At the hybrid DFT (HSE06) level, a N dopant on a S site (N_S) in zinc blende ZnS (F4̄3m) (net spin moment: 0 μB for charge +1, 1 μB for charge 0) (remark: it has rearranged away from the named sites; such energies were too low in their lab check) shows a vertical valence-band-to-defect transition energy, initial charge +1 of 3.36 eV.
At the DFT (r2SCAN) level, Si on Al's site next to interstitial H in α-Al2O3 (R-3c) (net spin 1 μB at charge -1 and 0 μB at charge -2, in a metastable form at charge -1) (remark: it has rearranged away from the named sites; such energies were too low in their lab check) shows a vertical defect-to-conduction-band transition energy, initial charge -2 of 3.51 eV and a vertical emission energy for radiative hole capture at charge state -2 of 3.64 eV.
At the hybrid DFT (HSE06) level, Si on La's site in hexagonal La2O3 (P-3m1) (net spin 0 μB at charge +1 and 1 μB at charge 0) (remark: one charge is never the lowest (negative U); depends on the cell's size; such energies were too low in their lab check) shows a vertical defect-to-conduction-band transition energy, initial charge 0 of 1.58 eV.
At the DFT (r2SCAN) level, a complex of the O vacancy and a Ca dopant on a Hf site (V_O–Ca_Hf) in monoclinic HfO₂ (3-coordinate O site, mean O–Hf bond length 2.08 Å, spin-only moments 0 μB (charge +2) and 1 μB (charge +1), charge +1 in a higher-lying local minimum) (remark: one charge is never the lowest (negative U); the host also self-traps holes; such energies were too low in their lab check) shows a vertical valence-band-to-defect transition energy, initial charge +2 of 3.99 eV.
At the HISS level, Si on Y's site in cubic Y2O3 (Ia-3) (on the Y site with 6 O neighbours at a mean 2.28 Å, net spin 0 μB at charge -1 and 1 μB at charge -2, in a metastable form at charge -1) (remark: it has rearranged away from the named sites; such values missed their lab check) shows a vertical defect-to-conduction-band transition energy, initial charge -2 of 2.09 eV.
At the hybrid DFT (HSE06) level, a complex of a substitutional Ga impurity and a substitutional Al impurity (Ga_Si–Al_Si) in Si (net spin moment: 1 μB for charge -1, 0 μB for charge -2) (remark: the pair isn't bound at some charges; such energies were too low in their lab check) shows a vertical defect-to-conduction-band transition energy, initial charge -2 of 0.38 eV and a vertical emission energy for radiative hole capture at charge state -2 of 0.76 eV.
According to HISS, a S dopant on an O site (S_O) in β-Ga₂O₃ (C2/m) (on O bonded to 3 Ga at 1.91 Å on average, magnetization 1 μB per cell at charge +3 and 0 μB per cell at charge +2) (remark: one charge is never the lowest (negative U); the host also self-traps holes; such values missed their lab check) has a vertical valence-band-to-defect transition energy, initial charge +3 of 2.41 eV.
According to DFT (r2SCAN), Re on Ti's site in tetragonal SrTiO3 (I4/mcm) (net spin 1 μB at charge +2 and 2 μB at charge +1) (remark: depends on the cell's size; may include a distortion of the host itself; such energies were too low in their lab check) has a vertical defect-to-conduction-band transition energy, initial charge +1 of 1.28 eV and a vertical emission energy for radiative hole capture at charge state +1 of 1.02 eV.
At the DFT (r2SCAN) level, a complex of the N vacancy and a C dopant on a Si site (V_N–C_Si) in beta-Si₃N₄ (3-coordinate N site, mean N–Si bond length 1.74 Å, spin-only moments 1 μB (charge -2) and 0 μB (charge -3), charge -3 in a higher-lying local minimum) (remark: the same atoms are lower as another defect; such energies were too low in their lab check) shows a vertical defect-to-conduction-band transition energy, initial charge -3 of 0.87 eV and a vertical emission energy for radiative hole capture at charge state -3 of 4.12 eV.
According to HISS, Ta on Hf's site next to interstitial H in HfZrO4 (Pc) (net spin 1 μB at charge +1 and 0 μB at charge 0, in a metastable form at charge +1) (remark: one charge is never the lowest (negative U); a lower electronic state was found; such values missed their lab check) has a vertical defect-to-conduction-band transition energy, initial charge 0 of 5.54 eV.
At the HISS level, a vanadium dopant on a Zr site in monoclinic ZrO₂ (net spin moment: 2 μB for charge -1, 3 μB for charge -2) (remark: such values missed their lab check) shows a vertical defect-to-conduction-band transition energy, initial charge -2 of 2.35 eV.
At the hybrid DFT (HSE06) level, a vanadium dopant on a Ti site in anatase TiO₂ (I4₁/amd) (net spin moment: 1 μB for charge +2, 0 μB for charge +1) (remark: the same atoms are lower as another defect; the host also self-traps holes; such energies were too low in their lab check) shows a vertical valence-band-to-defect transition energy, initial charge +2 of 2.14 eV.
According to DFT (r2SCAN), a complex of the O vacancy and a N dopant on an O site (V_O–N_O) in bixbyite In₂O₃ (Ia3̄) (spin state with total moment 1 μB for defect charge +2 and 0 μB for defect charge +1, metastable form of the defect at charge +2) (remark: one charge is never the lowest (negative U); the host also self-traps holes; such energies were too low in their lab check) has a vertical valence-band-to-defect transition energy, initial charge +2 of 1.03 eV.
According to DFT (r2SCAN), a F dopant on an O site (F_O) in zircon-type ZrSiO₄ (spin state with total moment 1 μB for defect charge 0 and 0 μB for defect charge -1, metastable form of the defect at charge 0) (remark: one charge is never the lowest (negative U); such energies were too low in their lab check) has a vertical defect-to-conduction-band transition energy, initial charge -1 of 3.05 eV and a vertical emission energy for radiative hole capture at charge state -1 of 2.19 eV.
At the DD-r²SCAN level, a complex of the Si vacancy and a P dopant on a Si site (V_Si–P_Si) in zinc blende Si₀.₅Ge₀.₅ (F4̄3m) (ordered-alloy cell, N↑ − N↓ equivalent to 1 μB with defect charge -2 and 0 μB with defect charge -3) (remark: the same atoms are lower as another defect; such values missed their lab check) shows a vertical defect-to-conduction-band transition energy, initial charge -3 of 0.16 eV and a vertical emission energy for radiative hole capture at charge state -3 of 0.94 eV.
According to DFT (r2SCAN), a substitutional Se impurity (Se_C) in cubic diamond (C) (spin state with total moment 1 μB for defect charge -1 and 0 μB for defect charge -2, metastable form of the defect at charge -1) (remark: such energies were too low in their lab check) has a vertical defect-to-conduction-band transition energy, initial charge -2 of 0.56 eV and a vertical emission energy for radiative hole capture at charge state -2 of 3.80 eV.